First-principles data

| crystal | case | theory | remark | ionisation energy [eV] |
|---|---|---|---|---|
| W3S4Se2 | two-dimensional structure | r²SCAN | doubtful | 5.4 |
| SnGeS4 | two-dimensional structure, uniaxial strain of -1% in the sheet plane, transverse to the shortest primitive vector | PBE | - | 6.6 |
| Ge2SSe | two-dimensional structure, +1% in-plane biaxial strain | HSE06 | - | 4.7 |
| AlN | two-dimensional structure | PBEsol | - | 5.4 |
| GeSnS2Se2 | two-dimensional structure, uniaxial strain of -1.2% parallel to the shortest primitive vector | PBEsol | - | 5.8 |
| Hf2TeSeS2 | two-dimensional structure, +0.5% in-plane biaxial strain | LDA | doubtful | 5.8 |
| Hf3S2Se2Te2 | two-dimensional structure, +1% in-plane biaxial strain | r²SCAN | - | 4.9 |
| AsP | two-dimensional structure | rSCAN | - | 4.8 |
| Bi2SeTe2 | two-dimensional structure | PBEsol | doubtful | 5.4 |
| MoSnHfS6 | two-dimensional structure | PBEsol | - | 5.8 |
| AlSe | sheet | PBEsol | - | 5.2 |
| PtZrTiS6 | sheet, +0.75% biaxial strain in its plane | PBE+SOC | - | 6.2 |
| WSSe | sheet | PBEsol | doubtful | 5.1 |
| Bi3AsSeSTe4 | two-dimensional structure | PBE+D3 | doubtful | 5.2 |
| PtSnS4 | two-dimensional structure | PBEsol | - | 6.0 |
| MoW2Se6 | two-dimensional structure | PBEsol | - | 5.2 |
| GeBi2Te4 | two-dimensional structure, +2% in-plane biaxial strain | HSEsol | doubtful | 5.7 |
| ZrSnS4 | sheet, on the lattice of ZrSnSe4 | LDA | - | 6.8 |
| In3GaSe3S | sheet, -0.75% biaxial strain in its plane | MS2 | doubtful | 6.2 |
| BiSbSeTe2 | two-dimensional structure | PBEsol | doubtful | 5.3 |
| CdPb5O6 | sheet, on the lattice of CdSn5O6 | PBE | doubtful | 4.7 |
| BN | two-dimensional structure, +2.25% in-plane biaxial strain | PBEsol | - | 6.0 |
| MoSe2 | two-dimensional structure | PBE | - | 5.3 |
| GeSnSe4 | two-dimensional structure | HSE06 | doubtful: the step to a band edge, which was taken from another method's bands, may not hold here | 6.2 |